Computed values

Calculations on C9H16B9NO in P-1 with r2SCAN+rVV10 yield an average QTAIM charge of C of -0.14 e, an average QTAIM charge of H of -0.24 e, an average QTAIM charge of B of 0.88 e, an average QTAIM charge of O of -1.33 e and an average QTAIM charge of N of -1.53 e.
Calculations on K3GaSe3 in P2_1/c with r2SCAN+rVV10 yield an E_f of -1.27 eV/atom.
With r²SCAN, we obtain for Ta6Mo in I4/mmm a wavelength of the reflectance dip of 580 nm and a R at the reflectance dip of 45 %.
Calculations on K2Zn3S4 in Ibam with r²SCAN yield a hole effective mass along the a axis of 1.4 mₑ, a hole mass along the b-axis of 1.7 mₑ and a hole mass parallel to the c-axis of 3.2 mₑ.